DFT results

- the reaction SiFCH3* → SiCH3* + F* on Si-terminated ZrSi2(021) (axes c < a < b): harmonic transition-state theory on r²SCAN+rVV10//rev-vdW-DF2 (remark: the same calculation in rev-vdW-DF2 missed its lab check on barriers; the barrier may be too low, as DFT didn't follow the whole path) log10(k1/s⁻¹), forward step, T = 200 °C 5.8, log10(k1/s⁻¹), forward step, T = 300 °C 7.0, log10(k1/s⁻¹), forward step, T = 400 °C 7.8, log10(k_rev/s⁻¹) at 300 °C, per site at unit coverages 4.2